Rh(C2H4)(PF3)2 adsorbed on Al/Rh-terminated RhAl(110) was studied in rev-vdW-DF2, where its shortest adsorbate-to-substrate Rh–Al bond distance equals 2.49 angstrom, its nearest-neighbor distance from adsorbate Rh to surface Rh equals 2.96 angstrom, its shortest adsorbate-to-substrate P–Rh bond distance equals 2.92 angstrom, its largest Rh-C bond length inside the adsorbate equals 2.31 angstrom, its d_C–C of the adsorbed species equals 1.39 angstrom and its largest Rh-P bond length inside the adsorbate equals 2.23 angstrom.